First-principles data

According to HSE06 at r²SCAN's lattice, the Pd<sub>Si</sub>-H<sub>i</sub> associate in Si (charge 0, C1 symmetry) has a H-Pd bond distance at the defect in the 64-site cell with one k-point of 1.668 Å.